First-principles data

| Compound | Symmetry | Method | Result |
|---|---|---|---|
| Ta4Nb12C15 | P3m1 | r2SCAN meta-GGA | density 9.40 g/cc; signed distance to the hull of all other phases (positive above) 37 meV atom⁻¹; cohesive energy Ec 7.85 eV per atom; total density of states (TDOS) at EF 0.30 per eV per atom |
| NaLi3Mo6Se8 | R-3 | r2SCAN meta-GGA | density 5.97 g/cc; signed distance to the hull of all other phases (positive above) 15 meV atom⁻¹; cohesive energy Ec 4.20 eV per atom |
| Ti17O32 | C2/m | r2SCAN meta-GGA | density 3.98 g/cc; signed distance to the hull of all other phases (positive above) 23 meV atom⁻¹; cohesive energy Ec 6.76 eV per atom; total density of states (TDOS) at EF 0.10 per eV per atom |
| Sc7Ta8N16 | P-3m1 | r2SCAN meta-GGA | density 9.68 g/cc; signed distance to the hull of all other phases (positive above) 36 meV atom⁻¹; cohesive energy Ec 7.20 eV per atom; total density of states (TDOS) at EF 0.23 per eV per atom |
| NaTi2TaN4 | R3m | r2SCAN meta-GGA | density 6.94 g/cc; cohesive energy Ec 6.14 eV per atom; total density of states (TDOS) at EF 0.187 per eV per atom |
| Os4GeSi7 | Cc | r2SCAN meta-GGA | density 9.94 g/cc; signed distance to the hull of all other phases (positive above) 27 meV atom⁻¹; cohesive energy Ec 6.12 eV per atom |
| CsBaTi5NbSb8 | Fmm2 | r²SCAN+rVV10 | density 6.43 g/cc; cohesive energy Ec 4.20 eV per atom; total density of states (TDOS) at EF 0.363 per eV per atom |
| CrVS3 | P21/m | r2SCAN meta-GGA | density 3.79 g/cc; signed distance to the hull of all other phases (positive above) 11 meV atom⁻¹; cohesive energy Ec 4.53 eV per atom |
| TlPaO4 | I41/a | r2SCAN meta-GGA | density 10.24 g/cc; cohesive energy Ec 5.85 eV per atom |
| Nb2SiS6 | P-3m1 | r²SCAN+rVV10 | density 3.92 g/cc; signed distance to the hull of all other phases (positive above) 35 meV atom⁻¹; cohesive energy Ec 5.12 eV per atom |
| orthorhombic SnWO4 | - | r²SCAN+U | density 7.37 g/cc |
| Y3Bi2Cu4O6 | P-3m1 | r2SCAN meta-GGA | density 6.66 g/cc; cohesive energy Ec 5.30 eV per atom; total density of states (TDOS) at EF 0.102 per eV per atom |
| Ti4Sb2O | I4/mmm | r2SCAN meta-GGA | density 6.20 g/cc; signed distance to the hull of all other phases (positive above) 83 meV atom⁻¹; cohesive energy Ec 4.93 eV per atom; total density of states (TDOS) at EF 0.74 per eV per atom |
| Re25Co3B12 | Pm | r2SCAN meta-GGA | density 17.73 g/cc; signed distance to the hull of all other phases (positive above) 8 meV atom⁻¹; cohesive energy Ec 7.17 eV per atom; total density of states (TDOS) at EF 0.43 per eV per atom |
| Ba12SrO6(O2)7 | R-3 | r2SCAN meta-GGA | density 5.57 g/cc; signed distance to the hull of all other phases (positive above) 58 meV atom⁻¹; cohesive energy Ec 4.80 eV per atom |
| TbFe4P12 | Im-3 | r2SCAN meta-GGA | density 5.36 g/cc; signed distance to the hull of all other phases (positive above) 24 meV atom⁻¹; total density of states (TDOS) at EF 0.37 per eV per atom |